DFT results

We ran r²SCAN on r²SCAN+rVV10 geometries on a C atom (in C2H5; bonded to 3 H and C) of reacted AlEt3 (split into C4H10Al (on O) and C2H5 (on Si)) on dried amorphous SiO2, with strained, exposed Si and 1.4 free OH per nm² (coverage 0.69 per nm²) (remark: one small patch, and a learned potential made the glass; the surface is metastable, as it has a lower form; other products may be lower) and found that its Bader charge of C (ground state) is 0.06 e, its Bader charge of C (with the core hole, counting its charge) is -1.08 e and its adsorbate's gain of Bader electrons with the core hole (which overstates the charge transfer) is 0.11.
When a C atom (in C6H6Mo; bonded to H, 2 C and Mo; one of 6 alike) of reacted Mo(C6H6)2 (split into C6H6Mo (on O and Ru) and C6H6 (with no bond to the surface)) on Ru(0001), with a quarter layer of O in hcp hollows (2×2) (coverage 0.99 per nm²) is calculated with r²SCAN on r²SCAN+rVV10 geometries (remark: other products may be lower), the Bader charge of C (ground state) is -0.10 e, the Bader charge of C (with the core hole, counting its charge) is -1.30 e, the adsorbate's gain of Bader electrons with the core hole (which overstates the charge transfer) is 0.87 and the range of the initial-state C 1s shifts over the like atoms (highest less lowest) is 0.18 eV.
We ran r²SCAN on r²SCAN+rVV10 geometries on a C atom (in C12H33HfN4; bonded to 3 H and C; 1.1 Å above the adsorbate-free surface's top heavy atom) of reacted Hf(NEtMe)4 (turned into C12H33HfN4 (with H from the slab, on O)) on amorphous Al$_2$O$_3$ bearing 7.2 OH groups per square nanometer (coverage 0.45 per nm²) (remark: one small patch, and a learned potential made the glass; the surface is metastable, as it has a lower form; other products may be lower) and found that its Bader charge of C (ground state) is 0.01 e, its Bader charge of C (with the core hole, counting its charge) is -1.13 e and its adsorbate's gain of Bader electrons with the core hole (which overstates the charge transfer) is 0.07.
When a C atom (bonded to 2 H and C; one of 2 alike) of gaseous 2,3-dimethyl-1,3-butadiene (dmbd) (isolated molecule) is calculated with r²SCAN on r²SCAN+rVV10 geometries, the Bader charge of C (ground state) is -0.12 e and the Bader charge of C (with the core hole, counting its charge) is -1.23 e.
When a C atom (in C5MoO5; bonded to O and Mo; one of 3 alike) of reacted Mo(CO)6 (split into C5MoO5 (on Mo and O) and CO (on Mo)) on Mo(110), with half a layer of O in threefold hollows (2×1) (coverage 0.89 per nm²) is calculated with r²SCAN on r²SCAN+rVV10 geometries (remark: other products may be lower), the Bader charge of C (ground state) is 0.95 e, the Bader charge of C (with the core hole, counting its charge) is 0.30 e, the adsorbate's gain of Bader electrons with the core hole (which overstates the charge transfer) is 0.95 and the range of the initial-state C 1s shifts over the like atoms (highest less lowest) is 0.37 eV.
We ran r²SCAN on r²SCAN+rVV10 geometries on a C atom (bonded to H and 2 C; the 2nd highest in binding energy of 3 such; one of 2 alike) of gaseous phenol (isolated molecule) and found that its Bader charge of C (ground state) is -0.05 e, its Bader charge of C (with the core hole, counting its charge) is -1.25 e and its range of the initial-state C 1s shifts over the like atoms (highest less lowest) is 0.16 eV.
We ran r²SCAN on r²SCAN+rVV10 geometries on a C atom (in CH3; bonded to 3 H, and to Si of the surface) of reacted AlMe3 (split into C2H6Al (on Si) and CH3 (on Si)) on bare Si(100), with buckled dimers (p(2×2)) (coverage 0.85 per nm²) (remark: other products may be lower) and found that its Bader charge of C (ground state) is -0.62 e, its Bader charge of C (with the core hole, counting its charge) is -1.41 e and its adsorbate's gain of Bader electrons with the core hole (which overstates the charge transfer) is 0.26.
When a C atom (in C6H15HfN2; bonded to 2 H, N and C) of the adsorbed product of the step O-Hf(NEtMe)3* → O-Hf(NEtMe)(NMeCHMe)* + HNEtMe (earlier: Hf(NEtMe)4 binds at O-H and loses NEtMe as HNEtMe) on hydroxylated ($\bar{1}$11) surface of monoclinic HfO$_2$ with 2.3 terminal and 2.3 bridging OH groups per nm² (coverage 0.76 per nm²) is calculated with r²SCAN on r²SCAN+rVV10 geometries (remark: the product may have lower forms), the Bader charge of C (ground state) is 0.34 e, the Bader charge of C (with the core hole, counting its charge) is -0.76 e and the adsorbate's gain of Bader electrons with the core hole (which overstates the charge transfer) is 0.15.
We ran r²SCAN on r²SCAN+rVV10 geometries on a C atom (bonded to 3 H and Al; one of 2 alike) of intact adsorbed AlMe2(OiPr) on amorphous Si$_3$N$_4$ surface with 4.3 NH$_2$ and 4.3 NH groups per nm² (coverage 0.86 per nm²) (remark: one small patch, and a learned potential made the glass; the surface is metastable, as it has a lower form) and found that its Bader charge of C (ground state) is -0.66 e, its Bader charge of C (with the core hole, counting its charge) is -1.33 e, its adsorbate's gain of Bader electrons with the core hole (which overstates the charge transfer) is 0.08 and its range of the initial-state C 1s shifts over the like atoms (highest less lowest) is 0.16 eV.
When a C atom (bonded to H and 2 C, and to Ir of the surface; one of 4 alike) of intact adsorbed benzotriazole on bare Ir(111) slab (coverage 0.98 per nm²) is calculated with r²SCAN on r²SCAN+rVV10 geometries, the Bader charge of C (ground state) is -0.13 e, the Bader charge of C (with the core hole, counting its charge) is -1.14 e, the adsorbate's gain of Bader electrons with the core hole (which overstates the charge transfer) is 0.89 and the range of the initial-state C 1s shifts over the like atoms (highest less lowest) is 0.29 eV.
When a C atom (bonded to 3 H and Al; one of 2 alike) of intact adsorbed AlMe2Cl on fully oxygen-covered TiN(111), with the O adatoms extending the N sublattice and a third of them carrying H (coverage 1.08 per nm²) is calculated with r²SCAN on r²SCAN+rVV10 geometries (remark: an idealized termination; the hole is probably overscreened in this small cell), the Bader charge of C (with the core hole, counting its charge) is -1.36 e and the adsorbate's gain of Bader electrons with the core hole (which overstates the charge transfer) is 0.20.
When a C atom (in CH3; bonded to 3 H, and to Ga of the surface) of reacted AlMe3 (split into C2H6Al (on O) and CH3 (on Ga)) on amorphous InGaZnO$_4$ bearing 6.9 OH groups per square nanometer (coverage 0.86 per nm²) is calculated with r²SCAN on r²SCAN+rVV10 geometries (remark: one small patch, and a learned potential made the glass; the surface is metastable, as it has a lower form; other products may be lower), the Bader charge of C (ground state) is -0.38 e, the Bader charge of C (with the core hole, counting its charge) is -1.23 e and the adsorbate's gain of Bader electrons with the core hole (which overstates the charge transfer) is 0.39.